Calculated properties

| formula | symmetry | method | result |
|---|---|---|---|
| Cs2LaTa6O3Br15 | #163 | r²SCAN+rVV10 shifted to the HSE06 gap | ordinary refractive index at 589 nm 2.49; c-axis refractive index at 589 nm 2.47 |
| LiAc3V2O9 | C2 | r²SCAN+U shifted to the HSE06 gap | n (λ = 589 nm, E at 18° to a) 2.25; n_b(589 nm) 2.34; n at 589 nm along the indicatrix axis 19° from the crystallographic c axis 2.35 |
| BaSr2O3 | #164 | r²SCAN shifted to the HSE06 gap | ordinary refractive index at 589 nm 1.90; c-axis refractive index at 589 nm 1.91 |
| CaGeBr4 | #12 | r²SCAN+rVV10 shifted to the HSE06 gap | refractive index at 589 nm for light polarized almost perpendicular to the bc plane 2.14; n at 589 nm along the indicatrix axis 3° from the crystallographic c axis 2.21; n_b(589 nm) 2.24 |
| RbTiSe2S | P-1 | r²SCAN+rVV10 shifted to the HSE06 gap | n(589 nm, E nearly ⊥ ac) 2.57; c-axis refractive index at 589 nm 3.07; n (λ = 589 nm, E at 23° to a) 4.25 |
| Rb3CeSc2Se6 | #12 | r²SCAN+rVV10 shifted to the HSE06 gap | refractive index n for 589 nm light polarised normal to (001) 2.12; n_b(589 nm) 2.24; refractive index at 589 nm for light polarized along a 2.24 |
| Ca6AuN3Br2 | #164 | r²SCAN shifted to the HSE06 gap | ordinary refractive index at 589 nm 3.07; c-axis refractive index at 589 nm 2.73 |
| CaZrCl6 | P-31c | r²SCAN+rVV10 shifted to the HSE06 gap | ordinary refractive index at 589 nm 1.90; c-axis refractive index at 589 nm 1.91 |
| Y6PtI10 | #2 | r²SCAN+rVV10 shifted to the HSE06 gap | n at 589 nm along the indicatrix axis 14° from the crystallographic c axis 2.09; n (λ = 589 nm, E at 20° to a) 2.22; n(589 nm, E nearly ⊥ ac) 2.30 |
| S2O6I2F2 | #19 | r²SCAN+rVV10 shifted to the HSE06 gap | refractive index at 589 nm for light polarized along a 1.92; n_b(589 nm) 1.87; c-axis refractive index at 589 nm 2.02 |
| Sr2ZnBiN | #11 | r²SCAN+rVV10 shifted to the HSE06 gap | n at 589 nm along the indicatrix axis 7° from the crystallographic c axis 3.38; n_b(589 nm) 4.03; refractive index at 589 nm for light polarized almost perpendicular to the bc plane 3.98 |
| C14H14F3NO3 | #2 | r²SCAN+rVV10 shifted to the HSE06 gap | n (λ = 589 nm, E at 28° to a) 1.54; refractive index at 589 nm in a direction 32° from the b axis 1.78; n at 589 nm along the indicatrix axis 33° from the crystallographic c axis 2.60 |
| C8H7CdFO6 | #2 | r²SCAN+rVV10 shifted to the HSE06 gap | n (λ = 589 nm, E at 22° to a) 1.61; refractive index at 589 nm in a direction 37° from the b axis 1.83; n at 589 nm along the indicatrix axis 27° from the crystallographic c axis 1.86 |
| Rb3La2NpS6 | #12 | r²SCAN+rVV10 shifted to the HSE06 gap | refractive index n for 589 nm light polarised normal to (001) 2.14; refractive index at 589 nm in a direction 21° from the b axis 2.53; n (λ = 589 nm, E at 21° to a) 2.53 |
| Ga2GeBr8 | #12 | r²SCAN+rVV10 shifted to the HSE06 gap | n_b(589 nm) 2.00; principal refractive index at 589 nm (axis nearly normal to the ab plane) 2.10; n (λ = 589 nm, E at 4° to a) 2.12 |
| BaCu2(AsO4)2 | #2 | r²SCAN shifted to the HSE06 gap | refractive index at 589 nm in a direction 44° from the b axis 1.71; n (λ = 589 nm, E at 22° to a) 1.82; n at 589 nm along the indicatrix axis 11° from the crystallographic c axis 1.87 |
| Fe2(C2O4)(HPO4)2·2H2O | P-1 | r²SCAN+U+rVV10 shifted to the HSE06 gap | refractive index at 589 nm in a direction 52° from the b axis 1.63; n (λ = 589 nm, E at 38° to a) 1.71; n at 589 nm along the indicatrix axis 48° from the crystallographic c axis 1.81 |
| UH2Cl2 | #166 | r²SCAN+rVV10 shifted to the HSE06 gap | ordinary refractive index at 589 nm 2.50; c-axis refractive index at 589 nm 2.07 |
| LaCr(AsO4)2 | #164 | r²SCAN+U shifted to the HSE06 gap | ordinary refractive index at 589 nm 1.84; c-axis refractive index at 589 nm 1.87 |
| AgZn2F6 | #12 | r²SCAN shifted to the HSE06 gap | n_b(589 nm) 1.86; n at 589 nm along the indicatrix axis 36° from the crystallographic c axis 1.96; n (λ = 589 nm, E at 40° to a) 2.02 |
| Sr4RuNbO8 | Cmmm | r²SCAN shifted to the HSE06 gap | refractive index at 589 nm for light polarized along a 1.92; n_b(589 nm) 2.18; c-axis refractive index at 589 nm 1.97 |
| Li2CaBr4 | C2/m | r²SCAN+rVV10 shifted to the HSE06 gap | n at 589 nm along the indicatrix axis 26° from the crystallographic c axis 1.75; n (λ = 589 nm, E at 11° to a) 1.76; n_b(589 nm) 1.77 |
| RbAu(SeO4)2 | C2/m | r²SCAN shifted to the HSE06 gap | n at 589 nm along the indicatrix axis 29° from the crystallographic c axis 1.73; n_b(589 nm) 1.97; n (λ = 589 nm, E at 56° to a) 2.01 |
| monazite-type BiPO4 | P21/c | r²SCAN shifted to the HSE06 gap | refractive index n for 589 nm light polarised normal to (001) 2.02; n_b(589 nm) 2.02; refractive index at 589 nm for light polarized along a 2.07 |
| NaC2O3N2H3 | P21/m | r²SCAN shifted to the HSE06 gap | n_b(589 nm) 1.44; RI (589 nm, ⊥ bc plane) 1.74; c-axis refractive index at 589 nm 2.62 |
| K3NaSn3Se8 | #125 | r²SCAN+rVV10 shifted to the HSE06 gap | ordinary refractive index at 589 nm 2.52; c-axis refractive index at 589 nm 2.78 |
| Na2Cl3F6 | #15 | r²SCAN shifted to the HSE06 gap | refractive index at 589 nm for light polarized along a 0.09; n_b(589 nm) 1.38; refractive index n for 589 nm light polarised normal to (001) 2.10 |
| mullite-type NdMn2O5 | - | r²SCAN+U shifted to the HSE06 gap | refractive index at 589 nm for light polarized along a 2.24; n_b(589 nm) 2.40; c-axis refractive index at 589 nm 2.42 |
| Ba2OClF | P3m1 | r²SCAN+rVV10 shifted to the HSE06 gap | ordinary refractive index at 589 nm 1.75; c-axis refractive index at 589 nm 1.78 |
| AgAuO2 | #14 | r²SCAN shifted to the HSE06 gap | n_b(589 nm) 2.77; n (λ = 589 nm, E at 37° to a) 2.84; n at 589 nm along the indicatrix axis 23° from the crystallographic c axis 3.92 |
| AlH5C6OCl2 | #2 | r²SCAN+rVV10 shifted to the HSE06 gap | n (λ = 589 nm, E at 22° to a) 1.59; refractive index at 589 nm in a direction 35° from the b axis 1.81; refractive index at 589 nm in a direction 60° from the b axis 1.83 |
| BiSeI | Pnma | r²SCAN+rVV10 shifted to the HSE06 gap | refractive index at 589 nm for light polarized along a 3.40; n_b(589 nm) 3.92; c-axis refractive index at 589 nm 3.80 |